Computed values

HfRuCl₆ (P3̄1m) by rev-vdW-DF2 (remark: without LO-TO splitting) => highest Γ-point phonon frequency 331 cm-1
ordered Hg₀.₂Cd₀.₈Te (R3m) by PET-MAD-S 1.6 (machine-learned potential) => volume 35.3 A^3/atom
TaIrP (Pnma) by PET-MAD-S 1.6 (machine-learned potential) => isotropic shear modulus μ (Hill approximation) 62.05 GPa, Hill-averaged Young's modulus 172.1 GPa, VRH Poisson's ratio 0.387, longitudinal wave velocity of the polycrystalline aggregate 4.633 km s⁻¹, transverse acoustic velocity v_T in polycrystalline form 1.992 km s⁻¹, elastic Debye temperature θ_D 276.0 K
Mn₅FeC₂ (Pmn2₁), at 4 GPa by DFT-PBEsol => average DOS within approximately ±0.4 eV of the Fermi level 1.130 states/eV per atom
NiAl2Cu3 (Pmmm) by SevenNet-l3i5 (machine-learned potential) (remark: without LO-TO splitting) => highest Γ-point phonon frequency 305 cm-1
ordered MgS₀.₂Se₀.₂Te₀.₆ (R3m), +1.2% uniaxial strain along [1-100] by DFT-r2SCAN => CBM effective mass 0.24 m0
RbAlP (C2/m), -0.8% uniaxial strain along [010] by DFT-r2SCAN => orientationally averaged effective hole mass (harmonic average) 0.492 m0, total energy per atom referenced to zero strain 0.384 meV atom⁻¹, uniaxial stress (+ tensile, − compressive) -0.581 GPa
ordered Mo₀.₂₅W₀.₇₅Te₂ (Imm2), -2% biaxial strain in the (010) plane by r2SCAN+rVV10 => total energy per atom referenced to zero strain 10.73 meV atom⁻¹, average in-plane stress (tensile positive) -3.376 GPa
SrZnS2O8 (P-3) by DFT-PBEsol => E_form -1.92 eV atom⁻¹
VCu₃ (P6₃/mmc) by DFT-r2SCAN => unit cell dimension a 5.256 angstrom, unit cell dimension c 4.174 angstrom, ρ_calc 8.033 g/cm³, average nearest-neighbor distance 2.572 angstrom
ordered Ga₀.₅Al₀.₅P₀.₅As₀.₅ (Pmm2), +2.25% biaxial strain in the (100) plane by DFT-HSE06 => calculated energy band gap 1.74 eV
ordered Ga₀.₇₅Al₀.₂₅P₀.₂₅As₀.₇₅ (Pmm2), +1.5% uniaxial strain along [100] by PET-OMat-S (machine-learned potential) => total energy per atom referenced to zero strain 1.666 meV atom⁻¹, uniaxial stress (+ tensile, − compressive) 1.533 GPa